Simulation summary

1. WCoNiPdSi8 (R3m): PET-OMat-S (machine-learned potential) bulk modulus 149 GPa
2. ZrTaN2 (P-3m1): PET-OMat-S (machine-learned potential) bulk modulus 261 GPa